Crystal, Space group, Case, Theory, Remark, Result
Li9NO3, Pm-3m, -, MACE-MPA-0+D3(BJ) (machine-learned potential), without LO-TO splitting, ω_max(Γ) 812 cm-1
Mo2S7TeW2, P3m1, -, r²SCAN+D3(BJ), -, directional harmonic mean hole mass ⟨1/m_h*⟩⁻¹ 1.155 m_0
γ′-AlPt3, -, -0.8% isotropic strain within the (110) plane, SevenNet-0 (machine-learned potential), -, strain energy E_s 1.388 meV per atom; mean in-plane stress (negative in compression) -1.823 GPa
RhAgCu6, Pmm2, -, PET-OMat-S (machine-learned potential), -, bulk modulus B 143 GPa
TlSeS, P21/c, at 6 GPa, PBEsol+D3, -, calculated energy band gap 0.00 eV
CuIO2Sr2, R-3m, -2.4% isotropic strain within the (0001) plane, r²SCAN+D4, -, calculated energy band gap 2.82 eV
As2BiSb3Y6, C2/m, "-1.5% biaxial strain parallel to (001), zero out-of-plane strain", PET-OMAD-S (machine-learned potential), -, strain energy E_s 6.025 meV per atom; mean in-plane stress (negative in compression) -2.473 GPa
ScGe3O6H3, R3m, -, r2SCAN, -, a 11.32 angstrom; cell parameter along the c axis 4.950 angstrom; D_calc 3.281 g/cm^3; mean distance to the closest neighbouring atom 1.405 angstrom